Calculated properties

| compound | system | functional | remark | result |
|---|---|---|---|---|
| melt-quenched amorphous InGaZnO4 (quench rate 270 K/ps) | O atom (bonded to 2 Ga and 1 Zn; 2.64 Å from the defect) at an O vacancy with one H 2.1 Å away (charge -1; as H on metal; the missing O was bonded to 1 Ga and 3 Zn; the metals nearest to the vacant site are Ga at 1.7 Å, Zn at 1.8 Å, Zn at 2.0 Å, Zn at 2.6 Å and Zn at 2.7 Å) | r2SCAN | such values missed their lab check; a learned potential made the glass; it may ionize in a larger cell; metals trap two of the electrons, and in HSE06 such forms are almost never as stable as charge +1; includes a lasting rearrangement of the glass | quadrupole coupling C_Q of ¹⁷O -4.50 MHz; field-gradient asymmetry η 0.71 |
| [TiF(OH)3(H2O)2]/[TiF(OH)3(H2O)2]⁻ couple in aqueous solution | - | PBE0-D3(BJ)/SMD//B3LYP-D4 with 12 explicit outer waters | the method's mean absolute error on like measurements is 0.19 V | standard reduction potential vs SHE -0.73 V |